Compound & Space group & Functional & Mean atomic volume [Å³ per atom] \\
\hline
MoO$_{6}$W & P4mm & PW91 & 14 \\